1. a-HfO$_{2}$ with 6.7 F/nm², reaction [C6H6N]H* + Ru(EtCp)2 → [C6H6N]Ru(EtCp)* + EtCpH (Ru(EtCp)2 = bis(ethylcyclopentadienyl)ruthenium) at a full inhibitor layer of aniline (bound by aniline → aniline*; 3.3 per nm²), less one molecule per cell,, 1.19 nm² periodic slab, gas held at 10 Pa: transition-state theory on r2SCAN+rVV10 (remark: not checked against measurements; an unconfirmed saddle; one patch of a glass that a learned potential made; other bonds change too; the slab has a lower form; with estimated vibrations) log10 of the net rate per site in s⁻¹, ignoring competing reactions (150 °C) -25.7, log10 of the net rate per site in s⁻¹, ignoring competing reactions (250 °C) -21.0, log10 of the net rate per site in s⁻¹, ignoring competing reactions (350 °C) -17.8